First-principles data

CoO2Pd delafossite, (10-10) surface plane, 4.1-Å-thick slab | PW91 (remark: doubtful: it includes the strain energy of another functional's geometry) | surface energy 1.57 J/m²
rock-salt PbSe in Fm-3m, no. 225, (001) surface plane, 9.3-Å-thick slab | PBEsol | surface energy 0.29 J/m²
In2N5Sc3 in Immm, no. 71, (010) surface plane, 6.9-Å-thick slab | PBE (remark: doubtful: it includes the strain energy of another functional's geometry) | surface energy 0.83 J/m²
TiMo in Cmmm, (010) surface, 6.9 Å film | LDA | surface energy 2.61 J/m²
AlO2Rb in Pna2_1, no. 33, (010) surface plane, 8.0-Å-thick slab | PBE | surface energy 1.04 J/m²
O7Sc2SiTi in Cm, no. 8, (010) surface plane, 12.9-Å-thick slab | PBE (remark: doubtful: it includes the strain energy of another functional's geometry) | surface energy 1.16 J/m²
Br3CsPb in I4/mcm, no. 140, (100) surface plane, 4.1-Å-thick slab | PBEsol | surface energy 0.21 J/m²
AlGaInP3 in P3m1, no. 156, (11-20) surface plane, 7.9-Å-thick slab | rSCAN (remark: doubtful: it includes the strain energy of another functional's geometry) | surface energy 0.81 J/m²